Computed values

Q: What does DD-PBE0 on HSE06 geometries give for B on Al's site next to Sc on Al's site in wurtzite AlN in P63mc (charge +1, spin 1/2, about Cs symmetry, nucleus: Al with 4 N at 1.88 to 1.90 Å, 4.61 Å from the atom with the most spin, mean of 2 alike) (remark: the isotropic part lacks core polarization)?
A: The ²⁷Al Fermi contact coupling A_iso is 3.65 MHz and the ²⁷Al dipolar hyperfine coupling b (A∥ = a_iso + 2b) is 1.19 MHz.